{"compound": "amorphous Hf2Si2O5N2 network", "system": "reaction Hf-O + HCl → Hf-Cl + H-O of one molecule with one Hf-O bond, at one 2.02 Å bond picked for a low transition state, with the attacked Hf bonded to 3 O and 2 N, and the leaving O to 1 Si and 1 Hf at an angle of 104° to the bond, with the molecule beside it, before it reacts", "method": "r²SCAN+rVV10", "remark": "a learned potential made the glass", "QTAIM charge of the attacked Hf center [e]": 2.53, "partial charge (Bader) on the leaving O [e]": -1.49, "AIM charge on the chlorine atom from the reactant molecule [e]": -0.36, "AIM charge on the hydrogen atom being transferred [e]": 0.37}
{"compound": "amorphous HfO2 network", "system": "reaction Hf-O + H2S → Hf-SH + H-O of one molecule with one Hf-O bond, one typical site with d(Hf–O) = 2.01 Å, CN(attacked Hf) = 5 O, CN(leaving O) = 3 Hf, ∠Hf–O–Hf = 104° and 137° to this bond, evaluated in the reactant complex", "method": "r²SCAN+rVV10", "remark": "a learned potential made the glass; other bonds change too", "QTAIM charge of the attacked Hf center [e]": 2.56, "partial charge (Bader) on the leaving O [e]": -1.30, "AIM charge on the sulfur atom from the reactant molecule [e]": 0.06, "AIM charge on the hydrogen atom being transferred [e]": -0.01}
{"compound": "amorphous HfSiO4 network", "system": "reaction Hf-O + CH3OH → Hf-OCH3 + H-O of one molecule with one Hf-O bond, at one 1.87 Å Hf–O bond picked for a low product, with the attacked Hf bonded to 6 O, and the leaving O to 2 Hf at 149° to the bond, with the molecule next to it before reaction", "method": "r²SCAN+rVV10", "remark": "a learned potential made the glass; other bonds change too", "QTAIM charge of the attacked Hf center [e]": 2.64, "partial charge (Bader) on the leaving O [e]": -1.24, "AIM charge on the oxygen atom from the reactant molecule [e]": -1.23, "AIM charge on the hydrogen atom being transferred [e]": 0.65}
{"compound": "amorphous HfAl2O5", "system": "reaction Hf-O + HCl → Hf-Cl + H-O of one molecule with one Hf-O bond, at one 2.07 Å bond picked as typical, with the attacked Hf bonded to 7 O, and the leaving O to 1 Al and 2 Hf at angles of 109° and 114° to the bond, before the molecule comes", "method": "r²SCAN+rVV10", "remark": "a learned potential made the glass", "QTAIM charge of the attacked Hf center [e]": 2.65, "partial charge (Bader) on the leaving O [e]": -1.41}
{"compound": "amorphous La2Hf2O7", "system": "reaction Hf-O + HF → Hf-F + H-O of one molecule with one Hf-O bond, at one 2.27 Å bond picked for a low transition state, with the attacked Hf bonded to 6 O, and the leaving O to 2 Hf and 2 La at angles of 90°, 97° and 171° to the bond, in the product", "method": "r²SCAN+rVV10", "remark": "a learned potential made the glass; other bonds change too; the molecule falls apart with no barrier; the attacked bond doesn't fully break", "QTAIM charge of the attacked Hf center [e]": 2.60, "partial charge (Bader) on the leaving O [e]": -1.35, "AIM charge on the fluorine atom from the reactant molecule [e]": -0.82, "AIM charge on the hydrogen atom being transferred [e]": 0.61}